First-principles data

Q: What does r2SCAN+rVV10 give for Zn₄SnO₅ (Pm)?
A: The net spin moment is 0.0 μ_B/atom.

Q: What does HSE06 with spin-orbit coupling give for CsBiO (P-3m1)?
A: The HSE06 direct–fundamental gap difference including SOC is 0.78 eV, the Eg(HSE06) − Eg(HSE06+SOC) is -0.43 eV and the HSE06 band gap without SOC is 0.00 eV.

Task: estimate the HSE06+D3 result for Bi₂CuCoO₆ (P2₁/m).
Answer: calculated minimum vertical gap between the valence and conduction bands 1.57 eV and mass per unit volume 8.19 g/cm^3

Task: estimate the HSE result for Cd₄MnTeSe₄ (I-4).
Answer: calculated Eg 1.5 eV

Q: What does r²SCAN give for DyZr₃N₂ (P-1)?
A: The heat of formation is -1.3 eV atom⁻¹.

Task: estimate the HSEsol result for HgTa4O11 (Ima2).
Answer: calculated Eg 4.6 eV

Q: What does HSE give for SnNbO3F (P21/c)?
A: The calculated Eg is 2.8 eV.

Q: What does HSE give for KNaNb₂O₄ (P-3m1)?
A: The calculated Eg is 2.1 eV.

Task: estimate the r2SCAN+rVV10 result for Sn₄As₂Se (P-1).
Answer: calculated Eg 0.0 eV

Q: What does r2SCAN+U+rVV10 give for Mg2MnSnO6 (P-31c)?
A: The mass per unit volume is 5.03 g/cm^3 and the formation energy ΔEcp relative to the most competing phases is 8 meV/atom.

Q: What does r2SCAN+U give for NaYVO₄ (P-42₁m)?
A: The net spin moment is 0.0 μ_B/atom.

Q: What does r2SCAN+rVV10 give for SiO₂ (C2/m) (spin-unpolarized)?
A: The bulk modulus is 34 GPa.
In experiments on SiO2 (amorphous, fused quartz), the bulk modulus is 36.5 GPa.

Q: What does r2SCAN+rVV10 give for ScIrS₃ (P2₁/c)?
A: The net spin moment is 0.0 μ_B/atom.

Q: What does r2SCAN+rVV10 give for Bi2GeS5 (C2/c)?
A: The atomic volume is 25 Å³/atom.

Q: What does r²SCAN give for Mn₅CoGe₂ (Amm2)?
A: The bulk modulus is 96 GPa.

Task: estimate the r²SCAN result for the (112) facet of SrCo₅P₃ (Cmcm).
Answer: work function 4.1 eV